Computed values

Th3C [P-3m1] by r²SCAN -> modulus of rigidity 41 GPa, Young's modulus E 98 GPa